DFT results

Task: estimate the DFT (r2SCAN) result for an In atom (bonded to 6 O; to 5 O without the defect; 3.60 Å from the defect) at interstitial H (charge -1; as H on metal; nearest metals Ga at 1.7 Å, In at 2.2 Å, In at 2.8 Å, Ga at 2.9 Å and Ga at 3.1 Å) in amorphous indium-gallium oxide (2:1 In:Ga) (remark: such values missed their lab check, which had only other elements; a learned potential made the glass; the structure isn't a minimum in HSE06; usually not the lowest form at this charge).
Answer: nuclear quadrupole interaction constant C_Q(¹¹⁵In) -172 MHz and η$_{Q}$ 0.56